Formula & Symmetry & expt. & Functional & ε$_{∞}$ & Lattice contribution to the permittivity ε$_{latt}$ & Refractive index (RI) & Optical birefringence & sub-gap reflectivity R & Optical polarizability [Å³ per formula unit] \\
\hline
PbO & Pnma & PbO (litharge, P4/nmm): refractive index 2.61; PbO (massicot, Pbcm): size of the birefringence 0.2 (at 671 nm, greatest minus least index, Li light) & r2SCAN and r2SCAN+rVV10 & 6.65 & 28.1 & 2.58 & 0.234 & 0.195 & 5.86 \\